NH2/NH-terminated amorphous Si3N4 (4.3 NH2/nm², 4.3 NH/nm²), benzaldehyde adsorbed, surface cell area 1.16 nm² by optB88-vdW//r2SCAN+rVV10 (remark: not checked against measurements; one patch of a glass that a learned potential made; the slab has a lower form) → molecular E_ads, negative for exothermic adsorption -0.89 eV
gas-phase dissociative electron attachment e⁻ + Nb(NtBu)H2 → NbH2 + NtBu⁻ by r2SCAN-D4//ωB97X-D3(BJ) (remark: not checked against measurements) → thermochemical threshold at 0 K 5.26 eV
amorphous SiO2 with 2.1 OSiMe3 and 2.1 OH per nm², surface Si atom (bonded to O and 2 C, and to O of the adsorbate; 1.3 Å below the adsorbate-free surface's top heavy atom) beside reacted acetic acid (turned into C3H7O2 (with CH3 from the slab, on Si)), adsorbed at a surface density of 0.69 × 10¹⁴ per cm² by HSE06 ΔSCF on r2SCAN+rVV10 geometries (remark: its lab check passed, but had no case like this; one small patch, and a learned potential made the glass; the surface is metastable, as it has a lower form; other products may be lower) → Si 2p3/2 XPS binding energy referred to the vacuum level of the surface before adsorption and calibrated to a single measured peak 106.22 eV, EB(Si 2p3/2) − EB(substrate Si 2p3/2) -2.20 eV
bare Mo(110), C atom (bonded to H, 2 C and Ru, and to Mo of the surface; C-C 1.42 to 1.51 Å, C-Ru 2.23 Å, C-surface Mo 2.19 Å) of intact adsorbed (benzene)(1,3-cyclohexadiene)ruthenium, coverage 0.89 per nm² by RPBE ΔSCF on r2SCAN+rVV10 geometries (remark: not checked against measurements; partly dissociated, with a bond stretched by over 18%) → core-level C 1s binding-energy shift (relative to C bonded to H, 2 C and Ru in gaseous Ru(C6H6)(chd), 1.42, 1.43 and 2.13 Å from its heavy neighbours, after adding the adsorbate-free surface's work function) -0.38 eV
InGaZnO4 (IGZO) [P2/m], pair made of interstitial O and a Si substitutional on Ga (O_i–Si_Ga), Ga and Zn ordered in rows, charge 0, spin 1/2, about C1 symmetry, nucleus: O with 1 Si at 1.70 Å and 1 Ga at 1.83 Å, 2.02 Å from the atom with the most spin by r2SCAN on HSE06 geometries (remark: this charge is never the stable one; in a test radical the isotropic part was over 25% off the all-electron value) → isotropic ¹⁷O hyperfine constant A_iso -87.8 MHz, ¹⁷O anisotropic HFCC A_aniso (A∥ = A_iso + 2A_aniso) -70.0 MHz
monoclinic gallium oxide, pair made of a Sn substitutional on Ga and a C substitutional on O (Sn_Ga–C_O), q = -1, 4-coordinate O and 6-coordinate Ga sites, point group C1 by HSE06 at r2SCAN's lattice → mean separation of the defect's carbon atom from 2 neighbouring gallium atoms 1.903 Å
free-standing (011) slab of polar orthorhombic (Pca21) Hf0.5Zr0.5O2 with 12 cation layers, spontaneous polarization along c, Hf/Zr/Hf/Zr plane sequence, 3 H2O/37 Å² adsorbed on each face, 1 H⁺/37 Å² shifted from the + face to the − face by one-shot HSE06 on r2SCAN+rVV10 orbitals and geometries (remark: this method missed its lab check; some molecules are loosely bound and turn easily; sensitive to the arrangement of H; the k-mesh can miss a band edge) → ionization energy from the bulk VBM at the positive polar surface 7.34 eV, ionization energy from the bulk VBM at the negative polar surface 7.30 eV
single copper adatom on W(110) whose surface layer is a quarter Ru by r2SCAN+rVV10 (remark: not checked against measurements; the added element's arrangement is assumed) → adatom migration barrier for hopping in the most favourable direction 0.370 eV